First-principles data

## Al4 Ca3 Ni4 (space group I$\bar{4}$3m, No. 217)
DFT-r2SCAN results
interband ε2 (3 eV): 8.4
interband ε2 (5 eV): 4.7

## Mg7In5 (space group C2/m)
DFT-r2SCAN results
interband ε2 (3 eV): 4.7
interband ε2 (5 eV): 0.90

## Au2 Rh1 Zn8 (space group C2/m, No. 12)
DFT-r2SCAN results
interband ε2 (3 eV): 12
interband ε2 (5 eV): 5.1

## Cr1 Pd1 Zr2 (space group P4/mmm, No. 123)
DFT-r2SCAN results
interband ε2 (3 eV): 15
interband ε2 (5 eV): 10

## CoAl6Ge2 (space group P-62m)
DFT-r2SCAN results
interband ε2 (3 eV): 40
interband ε2 (5 eV): 6.8

## Cu6 Mg1 O8 (space group Fm$\bar{3}$m, No. 225)
DFT-r2SCAN results
interband ε2 (3 eV): 6.9
interband ε2 (5 eV): 2.7

## Cu1 In1 Sm1 (space group P$\bar{6}$2m, No. 189)
DFT-r2SCAN results
interband ε2 (0.5 eV): 49
interband ε2 (0.75 eV): 34
interband ε2 (1 eV): 30
interband ε2 (1.25 eV): 29
interband ε2 (1.5 eV): 26
interband ε2 (2 eV): 17

## Ge5 Ir3 Pr2 (space group Ibam, No. 72)
DFT-r2SCAN results
interband ε2 (0.5 eV): 62
interband ε2 (0.75 eV): 31
interband ε2 (1 eV): 21
interband ε2 (1.25 eV): 22
interband ε2 (1.5 eV): 19
interband ε2 (2 eV): 15

## Cs3 I7 In2 (space group I4/mmm, No. 139)
r2SCAN+rVV10 results
interband ε2 (3 eV): 1.1
interband ε2 (5 eV): 3.5

## Ba2 In5 Mg5 (space group Pmmm, No. 47)
DFT-r2SCAN results
interband ε2 (0.5 eV): 83
interband ε2 (0.75 eV): 48
interband ε2 (1 eV): 34
interband ε2 (1.25 eV): 31
interband ε2 (1.5 eV): 29
interband ε2 (2 eV): 18

## As3 In1 La2 Ni4 (space group P$\bar{4}$m2, No. 115)
DFT-r2SCAN results
interband ε2 (3 eV): 9.6
interband ε2 (5 eV): 7.9

## Co1 Ni3 Sc2 (space group R$\bar{3}$m, No. 166)
DFT-r2SCAN results
interband ε2 (3 eV): 12
interband ε2 (5 eV): 8.6

## Ca1 Pd1 Sn2 (space group P2$_{1}$/m, No. 11)
DFT-r2SCAN results
interband ε2 (3 eV): 11
interband ε2 (5 eV): 6.1

## Rh3 Sr5 (space group P6$_{3}$/mcm, No. 193)
DFT-r2SCAN results
interband ε2 (0.5 eV): 43
interband ε2 (0.75 eV): 38
interband ε2 (1 eV): 23
interband ε2 (1.25 eV): 22
interband ε2 (1.5 eV): 20
interband ε2 (2 eV): 12

## In1 Mg1 Sr3 (space group Cmcm, No. 63)
DFT-r2SCAN results
interband ε2 (0.5 eV): 83
interband ε2 (0.75 eV): 45
interband ε2 (1 eV): 27
interband ε2 (1.25 eV): 20
interband ε2 (1.5 eV): 15
interband ε2 (2 eV): 7.3

## Mg2 Pt9 Zr1 (space group P4/mmm, No. 123)
DFT-r2SCAN results
interband ε2 (0.5 eV): 49
interband ε2 (0.75 eV): 34
interband ε2 (1 eV): 28
interband ε2 (1.25 eV): 27
interband ε2 (1.5 eV): 25
interband ε2 (2 eV): 30

## Cu2 Ge2 Sc1 (space group P4/nmm, No. 129)
DFT-r2SCAN results
interband ε2 (0.5 eV): 33
interband ε2 (0.75 eV): 31
interband ε2 (1 eV): 29
interband ε2 (1.25 eV): 31
interband ε2 (1.5 eV): 31
interband ε2 (2 eV): 28

## Sc6Sb3As2Te (space group C2/m)
DFT-r2SCAN results
interband ε2 (3 eV): 14
interband ε2 (5 eV): 7.6

## SrCa2Pd6PtB2 (space group R-3m)
DFT-r2SCAN results
interband ε2 (3 eV): 8.4
interband ε2 (5 eV): 5.6

## Si2 V2 Y1 (space group I4/mmm, No. 139)
DFT-r2SCAN results
interband ε2 (0.5 eV): 41
interband ε2 (0.75 eV): 28
interband ε2 (1 eV): 22
interband ε2 (1.25 eV): 23
interband ε2 (1.5 eV): 28
interband ε2 (2 eV): 21

## Sc2PtSe (space group Cmcm)
DFT-r2SCAN results
interband ε2 (3 eV): 9.1
interband ε2 (5 eV): 8.9

## B2 ZrZn
DFT-r2SCAN results
interband ε2 (0.5 eV): 57
interband ε2 (0.75 eV): 41
interband ε2 (1 eV): 29
interband ε2 (1.25 eV): 23
interband ε2 (1.5 eV): 20
interband ε2 (2 eV): 30

## Ba1 Ga7 (space group C2/m, No. 12)
DFT-r2SCAN results
interband ε2 (0.5 eV): 64
interband ε2 (0.75 eV): 55
interband ε2 (1 eV): 58
interband ε2 (1.25 eV): 59
interband ε2 (1.5 eV): 46
interband ε2 (2 eV): 33

## Ho2 Ni12 P7 (space group P$\bar{6}$, No. 174)
DFT-r2SCAN results
interband ε2 (0.5 eV): 92
interband ε2 (0.75 eV): 48
interband ε2 (1 eV): 41
interband ε2 (1.25 eV): 29
interband ε2 (1.5 eV): 20
interband ε2 (2 eV): 14

## Pt2 Ta1 Zn2 (space group Cmmm, No. 65)
DFT-r2SCAN results
interband ε2 (3 eV): 11
interband ε2 (5 eV): 14

## Ag2 Ba3 Pt2 Zn4 (space group P$\bar{3}$m1, No. 164)
DFT-r2SCAN results
interband ε2 (0.5 eV): 54
interband ε2 (0.75 eV): 33
interband ε2 (1 eV): 20
interband ε2 (1.25 eV): 18
interband ε2 (1.5 eV): 19
interband ε2 (2 eV): 16

## In1 Sn5 (space group Cmmm, No. 65)
DFT-r2SCAN results
interband ε2 (3 eV): 7.1
interband ε2 (5 eV): 1.3

## Ge5 Ti4 W2 (space group Ibam, No. 72)
DFT-r2SCAN results
interband ε2 (3 eV): 14
interband ε2 (5 eV): 13

## Ni3 P1 Si1 (space group Pmc2$_{1}$, No. 26)
DFT-r2SCAN results
interband ε2 (0.5 eV): 61
interband ε2 (0.75 eV): 35
interband ε2 (1 eV): 38
interband ε2 (1.25 eV): 26
interband ε2 (1.5 eV): 21
interband ε2 (2 eV): 23

## ordered Cu$_{2}$In$_{0.5}$Ga$_{0.5}$ (space group C2/m, No. 12)
DFT-r2SCAN results
interband ε2 (0.5 eV): 62
interband ε2 (0.75 eV): 46
interband ε2 (1 eV): 26
interband ε2 (1.25 eV): 13
interband ε2 (1.5 eV): 10
interband ε2 (2 eV): 18

## Bi1 Ca8 Pt2 (space group C2/m, No. 12)
DFT-r2SCAN results
interband ε2 (0.5 eV): 37
interband ε2 (0.75 eV): 38
interband ε2 (1 eV): 28
interband ε2 (1.25 eV): 23
interband ε2 (1.5 eV): 19
interband ε2 (2 eV): 9.9

## Nb3 Ru1 Ti2 (space group P6$_{3}$/mmc, No. 194)
DFT-r2SCAN results
interband ε2 (3 eV): 22
interband ε2 (5 eV): 10